Computed values

Crystal; Space group; Case; Theory; Remark; Energy of H2O's fragments side by side in r2SCAN [eV]
Zr₆N₅(131) surface; C2/m; -; r²SCAN; on (131), next to Zr; -2.53
NpSc5Ru6; Cmmm; (010) surface; r²SCAN; on (010), next to Ru and Sc; -2.98
HfZr₂N(010) surface; Cmc2₁; -; r²SCAN; on (010), next to Hf and Zr; -3.58
MnSc2Se4; Fd-3m; (310) surface; r²SCAN; on (310), O next to Sc, H to Se; -1.48
DyTl₃(111) surface; Pm3̄m; -; r²SCAN; on (111), next to Dy; -0.95
Zr₃N(112̄3) surface; R3̄c; -; r²SCAN; on (11−23), next to Zr; -3.42
Nb₅Co(010) surface; Cmmm; -; r²SCAN; on the NbCo side of (010), O next to Co and Nb, H to Co; -2.66
Na₃SnSb₃(001) surface; Cm; -; r²SCAN; on the second side of (001), O next to Na, H to Sb; -0.54
Fe₅Ni₃(112) surface; P4/mmm; -; r²SCAN; on (112), next to Fe and Ni; -1.50
TaWB(111) surface; Cmcm; -; r²SCAN; on (111), O next to Ta, H to Ta and W; -2.13
HfZrN₂(101̄4) surface; R3̄m; -; r²SCAN; on (10−14), O next to Zr, H to N; -0.78
Hf₃MnN(130) surface; Cmcm; -; r²SCAN; on (130), O next to Hf, H to Hf and Mn; -3.40